DFT results

Within PET-OMat-S (machine-learned potential), InGaPAs (space group Pmm2) is found to have a ΔH<sub>f</sub> of -0.28 eV/atom.

Within DFT (PBEsol), rhombohedral IrCo<sub>3</sub> (space group R-3m, #166) (remark: doubtful: it includes the strain energy of another functional's geometry) is found to have a ΔH<sub>f</sub> of 0.11 eV/atom.

Within PET-OMat-S+D3(BJ) (machine-learned potential), monoclinic Zn<sub>3</sub>HgS<sub>3</sub>Se (space group Pm, #6) is found to have a ΔH<sub>f</sub> of -0.63 eV/atom.

orthorhombic Na<sub>3</sub>Mn<sub>2</sub>O<sub>4</sub> (space group Fddd, #70) was studied in PBE+U, where its ΔH<sub>f</sub> equals -1.77 eV/atom.